First-principles data

formula; symmetry; case; functional; result; experiment
Li6Cu2ZnGe3; Imm2, No. 44; -; r²SCAN+rVV10; "width of the clear window above the lowest plasmon 0.37 eV; width of the hyperbolic range of photon energy 0.00 eV; chroma C* 41; lightness L* 46; redness a* 27; yellowness b* -31"; -
CsK2As; Fm-3m, No. 225; -; r²SCAN+rVV10; bulk modulus 18 GPa; -
ZnO; P63mc; -; HSE06; calculated least direct gap 2.47 eV; ZnO (wurtzite, P63mc): band gap 3.4 eV (300 K)
ZnAlSbTe; R3m, No. 160; -; r²SCAN+rVV10; volume 28.7 Å³ per atom; -
PaCoGe; P63mc; -; r2SCAN; lattice thermal conductivity in its best direction at 300 K by the Boltzmann equation in r2SCAN 2.52 W/(m K); -
LiMgAlP2; I-4; -; r2SCAN; "density 2.09 g/cm³; energy above competing phases 67 meV/atom; cohesive energy 3.50 eV/atom"; -
(SF3)(BF4); P21/m, No. 11; -; HSE06+D3; magnetic moment 0.00 μB per atom; -
Cr3Tc2C4; R3m; (0001) surface, no spin; r2SCAN; work function 4.32 eV; -